First-principles data

monoclinic GeTa₂Te₆ in C2/c by r²SCAN+rVV10 => formation energy -0.26 eV per atom
In4AlN5 in P3m1 by r2SCAN => net magnetic moment 0.00 μB per atom
hexagonal TaNb₃N₄ (tantalum niobium nitride) in P6₃/mmc by r2SCAN => shear modulus 218 GPa, Young's modulus 539 GPa
monoclinic Ba₁₂Lu₅Bi₉O₄₂ (barium lutetium bismuth oxide) in C2/m by r²SCANh => net magnetic moment 0.00 μB per atom
Mg3O2(SeO3) in P-1 by r²SCAN+rVV10 => computed band gap 3.93 eV
SrCuS2O6 in P21 by r2SCAN => energy above competing phases 46 meV/atom
monoclinic Co-Al compound Co₂Al₉ in P2₁/c by r2SCAN => net magnetic moment 0.00 μB per atom
trigonal Zr-Ta-Re-Zn compound Zr₃TaRe₆Zn₂(0001) slab in P3m1 by r2SCAN => surface energy 2.39 J/m²
monoclinic Cr₂Si (chromium silicide) in C2/m by r2SCAN => largest atomic moment 2.07 μB, magnetisation 0.00 T, size of the spin polarisation at Fermi level 0.00 %, lead of parallel spins over the best other order -62 meV per magnetic atom
trigonal PbYbSnTe₃ (lead ytterbium tin telluride) in P3m1 by r²SCAN+rVV10 => bulk modulus 46 GPa
Na5LiB6O12 in C2 by the RPA on the volume (on PBEsol's orbitals) => volume by the RPA 8.28 Å³ per atom
zinc blende lithium bromide by r2SCAN => net magnetic moment 0.00 μB per atom
monoclinic Ge₃InN₅ in P2₁ by r2SCAN => volume 13.2 Å³ per atom
Pd2Au3 in P4/mmm by r2SCAN => volume 16.6 Å³ per atom
monoclinic AsSeTe in Pm by optB86b-vdW => density 5.30 g/cm³, states at Fermi level 0.093 per eV per atom
monoclinic Mo₂O₇Si in P2₁ by r²SCAN+rVV10 => computed band gap 0.35 eV
trigonal V-Mn-Ir compound V₄MnIr in P3m1 by r2SCAN => net magnetic moment 0.02 μB per atom
Li4AgO3 in Pmmm by HSE06 => formation energy -1.39 eV per atom
triclinic Ga₆B (gallium boride) in P1 by r2SCAN => formation energy 0.07 eV per atom
Ag2HfVO5 in P-1 by r²SCAN+U => computed band gap 0.00 eV
antiperovskite MgCo3C in Pm-3m, (210) surface by r2SCAN => surface energy 2.33 J/m²
triclinic PtSnO (platinum tin oxide) in P1̄ by r²SCAN+rVV10 => formation energy -1.12 eV per atom
NaCdAs in P63mc by the relaxation of a second structure type (r²SCAN) => computed functional's gap in the half-Heusler form 0.00 eV
orthorhombic AgNbO₄ in Pba2 by r2SCAN => net magnetic moment 0.00 μB per atom
triclinic Ho-Ti-Al compound HoTi₂Al in P1̄ by r2SCAN => formation energy -0.23 eV per atom
Ge2TaSe4 in P-3m1 by r²SCAN+rVV10 => formation energy -0.50 eV per atom
tetragonal Zr₅Ge₄ (zirconium germanide) in P4₁2₁2 by r2SCAN => shear modulus 78 GPa, Young's modulus 195 GPa
tetragonal Mn-Fe-Ru compound Mn₂FeRu in P4/mmm by r2SCAN => net magnetic moment 0.82 μB per atom
cubic Cs-Li-Sn compound Cs₇LiSn₈ in Pa3̄ by HSE06 => computed least direct gap 1.63 eV, computed band gap with spin-orbit coupling 1.56 eV
tetragonal NaMn₂P₂ (sodium manganese phosphide) in I4/mmm by r2SCAN => volume 17.3 Å³ per atom
monoclinic P (phosphorus) in C2/m by r²SCAN+rVV10 => density 2.90 g/cm³, cohesive energy 3.39 eV/atom, states at Fermi level 0.331 per eV per atom [lab value: P (molecular P4): density 1.82 g/cm³; P (white, I-43m): cohesive energy 75.18 kcal/mol (enthalpy of atomisation at 298.15 K)]
trigonal B₂MnO₈Si₂ in P3̄c1 by r²SCAN+U (remark: the magnetic order is undecided) => net magnetic moment 0.38 μB per atom